Pmn21-HfO2 (polar orthorhombic) as a freestanding (010) slab 6 cation layers thick, indexing cell 3.4 Å × 5.1 Å × 3.8 Å, H2O uptake of 1 per 26 Å² per side by HSE06 on r²SCAN+rVV10 geometries (remark: this method missed its lab check; sensitive to the arrangement of H; the k-mesh can miss a band edge) -> ionisation energy (from the bulk band edge, mean of both faces) 7.54 eV
RhAl (Pm-3m, no. 221), La diffusion via vacancies, Al-substitutional, in a pair with V_Al, rich limits at Δμi = 0 or zero vacancy formation energy, whichever is reached first, without other compounds by r²SCAN (remark: this method missed its lab check; an upper bound; diffusion in real samples may be far faster) -> activation energy of diffusion with equilibrium vacancies (Rh-rich) 1.66 eV, activation energy of diffusion with equilibrium vacancies (Al-rich) 3.45 eV
NbSi2 (P6222), free-standing 0.87 nm diameter [0001] nanowire, 27 atoms per repeat, as Nb9Si18, 300 K, current along the wire by PBEsol + non-self-consistent spin-orbit coupling on rescaled r²SCAN geometries (remark: not checked against measurements; partly reconstructed from the ideal cut; functionals differ widely on its moments; very sensitive to the Fermi level) -> ballistic conductance (Fermi level shifted by -0.2 eV) 1.49 G₀, ballistic conductance (Fermi level shifted by -0.1 eV) 0.753 G₀, ballistic conductance (Fermi level shifted by +0.1 eV) 1.70 G₀, ballistic conductance (Fermi level shifted by +0.2 eV) 2.21 G₀
O2 on F-capped TiN(111), one full F layer on the next layer's N sites, molecular adsorbate, areal density 1.08 nm⁻² by rev-vdW-DF2 (remark: an idealized termination; a bond of the surface opens) -> shortest bond from adsorbate O to surface Ti 2.04 Å
ordered Hf0.5Zr0.5O2 (Pc, no. 7), V_O-V_Zr complex, 1Hf+2Zr-coordinated O site (mean 2.11 Å), net spin polarization 0 μB in the -2 charge state and 1 μB in the -3 charge state by HISS -> mass-weighted displacement ΔQ between the charge states (-2/-3) 3.12 amu^½ Å, largest displacement of an atom between the charge states (-2/-3) 0.30 Å
zinc-blende Si0.5Ge0.5 (F-43m, no. 216), V_Ge-H_i complex, ordered alloy, total magnetic moment 0 μB for q = -1 and 1 μB for q = -2 by DD-r²SCAN + one-dimensional multiphonon theory with HSE06 coupling (remark: the same atoms are lower as another defect; the spin is unsure; such values missed their lab check badly, and real capture can be far faster) -> direct multiphonon capture cross-section at 300 K (electron capture at charge -1) 2.8e-16 cm²
the reaction Si2H6* → 2 SiH3* on Mo(321) precovered with 6.3 Br per nm², 1.11 nm² cell by r²SCAN+rVV10//rev-vdW-DF2 (remark: the same calculation in rev-vdW-DF2 missed its lab check on clean surfaces' barriers; the layer rearranges into a higher form than its reference, and a lower one may exist; the barrier may be far too high, as the path may not begin at the reactant's lowest pose; only an estimate, as no saddle converged) -> reverse activation barrier from the separately adsorbed products 3.36 eV
OH-terminated α-Al2O3(0001) with 15.3 bridging OH nm⁻², band of the symmetric Si-C stretch of CH3 bonded to Si (one mode per cell) at the reacting site before the step O-H* + O-SiMe2(NMe2)* → (O)2SiMe2* + HNMe2 (earlier: SiMe2(NMe2)2 binds at O-H and loses NMe2 as HNMe2), in-plane cell area of 1.4 nm² by r²SCAN+rVV10 -> mean length of the stretching bonds 1.873 Å, Cartesian force constant between the bond's two atoms (along the bond) 14.3 eV/Å², share of the named motion in the band 58 %
c-BN, Hf diffusing interstitially, path: the lowest for long-range travel, charge +4 by HSE (remark: not checked against measurements) -> lowest principal value of the saddle's elastic dipole less the ground state's orientation average (positive if it expands the crystal) -19.0 eV, middle principal value of the saddle's elastic dipole less the ground state's orientation average (positive if it expands the crystal) 13.9 eV, highest principal value of the saddle's elastic dipole less the ground state's orientation average (positive if it expands the crystal) 30.2 eV
clean NiSi(010) slab (Miller indices referred to the Pnma cell with b shortest), C atom (bonded to 3 H and Si; one of 3 alike) of intact adsorbed SiMe3(OH), adsorbate coverage of 0.89 per nm² by r²SCAN ΔSCF on r²SCAN+rVV10 geometries (remark: its lab check passed, but had no case like this; the thin slab distorts; the surface is metastable, as it has a lower form; the hole is probably overscreened in this small cell) -> core-level C 1s binding energy (from the Fermi level, calibrated to one measured line) 284.72 eV
ordered Mg0.125Zn0.875Se (F-43m, no. 216), Al_i, ordered alloy, at the chemical-potential limit that minimizes the defect formation energy, μ_Al = -0.07 eV referenced to the element by r²SCAN with HSE06 band edges (remark: a lower state may be missing; not checked against measurements) -> formation energy with Fermi level at valence band top (charge +2) -0.27 eV
vapor-phase conversion of RhCl3 into Rh(C2H5)Cl3I via CH3CH2I oxidative addition by ωB97M-V//ωB97X-D3(BJ) (remark: this method missed its lab check on transition metals' reaction enthalpies; a ground state's spin is unsure; a species has a lower, rearranged form) -> reaction enthalpy at 298 K -27.3 kJ/mol, Gibbs energy of reaction at 100 °C and 1 bar 33.1 kJ/mol, Gibbs energy of reaction at 200 °C and 1 bar 49.5 kJ/mol, Gibbs energy of reaction at 300 °C and 1 bar 65.7 kJ/mol, Gibbs energy of reaction at 400 °C and 1 bar 81.6 kJ/mol
reaction Zr(C2H5)Cp2Cl* + H* → ZrCp2Cl* + C2H6* on Al-terminated D023-ZrAl3(110) by harmonic transition-state theory on r²SCAN+rVV10//rev-vdW-DF2 (remark: the same calculation in rev-vdW-DF2 missed its lab check on barriers) -> log10 of the backward rate constant in s⁻¹ (300 °C, per site at unit coverages) -2.4
the reaction CH3CH2CH* → CH3CH2C* + H* on Al-terminated Ni2Al3(10-11) by harmonic transition-state theory on RPBE//rev-vdW-DF2 -> log10 of the forward rate constant in s⁻¹ (200 °C) -1.8, log10 of the forward rate constant in s⁻¹ (300 °C) 0.8, log10 of the forward rate constant in s⁻¹ (400 °C) 2.7, log10 of the backward rate constant in s⁻¹ (300 °C, per site at unit coverages) -2.4
Ge at the coincidence interface of Mo(110) with Si-terminated 3C-SiC(111), one solute atom per 0.84 nm², matched at 6:5 surface cells, rotated by 19.5°, SiC strained by 2.3% and 0.2% by r²SCAN (remark: not checked against measurements; an idealized interface, with no sites tried inside the SiC) -> segregation energy from a substitutional site in bulk Mo (negative if bound) (most stable site) -0.46 eV
aqueous conversion of [Ce(C4H2O4)(H2O)8]⁺ (capped square antiprismatic, doublet, ligand bound by 1 carboxyl O) to [Ce(C4H2O4)(H2O)6]⁺ (square antiprismatic, doublet, ligand bound by 2 carboxyl O), balanced by liquid water; ligand, in any protonation state: maleate by PBE0-D3(BJ)/SMD//B3LYP-D4 with no outer waters (remark: not checked against measurements) -> standard Gibbs energy change at 25 °C -17.1 kJ/mol
Li on W's site in amorphous W64B20N16, mean over sites by r²SCAN (remark: not checked against measurements; a learned potential made the glass; only 2 sites gave a value; sites were chosen for an easy hop of the host's atom) -> binding energy to a neighbouring W vacancy (positive if they attract) 0.38 eV, barrier to hop into a neighbouring W vacancy 0.27 eV, activation energy of the vacancy hop relative to W's own (barrier difference less binding) -0.99 eV
TS2 of the OH⁻-mediated Si-Si bond cleavage in water for the silicon model cluster Si(SiH3)(OH)2-SiH3, 2 further explicit waters, etchant at 1 mol/L, associative path; at this point: Si-Si breaks by ωB97M-V/SMD//B3LYP-D4 -> Si-Si Wiberg bond order (bond to the leaving group) 0.36, intrinsic atomic orbital charge on the central Si 1.41 e, intrinsic atomic orbital charge on the leaving Si -0.15 e
HfC (Fm-3m), dissolved Ge, rich limits set by the pure elements or spontaneous vacancies, ignoring other compounds by RPBE on r²SCAN geometries (remark: the same calculation in r2SCAN missed its lab check) -> equilibrium activation energy of diffusion by Hf vacancies, from its most stable site (Hf-rich) 13.68 eV, equilibrium activation energy of diffusion by C vacancies, from its most stable site (Hf-rich) 3.12 eV, equilibrium activation energy of diffusion by Hf vacancies, from its most stable site (C-rich) 10.32 eV, equilibrium activation energy of diffusion by C vacancies, from its most stable site (C-rich) 4.24 eV
rock-salt-structured BaO with Ba-site Ca substitution (4 in 16 f.u.), single SQS, zero stress, space group P1, pseudocubic axes with a ≤ b ≤ c by DFT-LDA (remark: not checked against measurements; includes local shifts around the defects) -> mean polar displacement of Ba along a 0.038 Å, mean polar displacement of Ba along b 0.048 Å, mean polar displacement of Ba along c 0.165 Å
amorphous indium gallium zinc oxide with an atomic ratio of In:Ga:Zn = 10:1:1, O atom (bonded to 4 In; 3.59 Å from the defect) at an O vacancy (charge +2; the missing O was bonded to 4 In; nearest metals In at 2.1 Å, In at 2.2 Å, In at 2.5 Å, In at 2.6 Å and Zn at 3.4 Å) by r²SCAN (remark: not checked against measurements; a learned potential made the glass; without the cell's charged background, about 0.2 eV higher per unit of positive charge; with the core hole its sign may differ) -> initial-state O 1s binding-energy shift (relative to its element's mean in the defect-free film) 0.25 eV, initial-state O 1s binding-energy shift (relative to the same atom without the defect) 0.51 eV
a bilayer of GaSe-type GaInSe2 (Se-Ga-In-Se from the bottom) on ZrSe2 in AbC BccB stacking, sites lettered from the bottom, anions in capitals, strained to a common lattice by optB86b-vdW (remark: not checked against measurements) -> electrostatic potential step (vacuum above minus below) -244.8 mV, interlayer shear mode of rigid layers 11.0 cm-1, interlayer breathing mode of rigid layers 27.7 cm-1
a-InGaO (In:Ga = 3:1), O atom (bonded to 4 In; 3.53 Å from the defect) at an O vacancy holding two H (charge +2; as one H on metal and a hydroxyl; the missing O was bonded to 3 In and 1 Ga; nearest metals Ga at 2.0 Å, In at 2.1 Å, In at 2.2 Å, In at 2.4 Å and In at 3.6 Å) by r²SCAN (remark: such values missed their lab check; a learned potential made the glass) -> quadrupole coupling C_Q of ¹⁷O -1.68 MHz, field-gradient asymmetry η 0.28
amorphous indium gallium zinc oxide with an atomic ratio of In:Ga:Zn = 4:1:1, H atom (neighbours In at 2.06 Å (which has 5 O), In at 2.12 Å (4 O), In at 2.19 Å (4 O); nearest O at 2.71 and 2.75 Å) at an O vacancy holding one H (charge +1; as H on metal; the missing O was bonded to 3 In; nearest metals In at 2.1 Å, In at 2.2 Å, In at 2.2 Å, In at 3.0 Å and In at 3.5 Å) by LAK on r²SCAN geometries (remark: such values missed their lab check, which had only other elements; a learned potential made the glass; the sign means little, as η is near 1) -> quadrupole coupling C_Q of ²H -0.028 MHz, field-gradient asymmetry η 0.96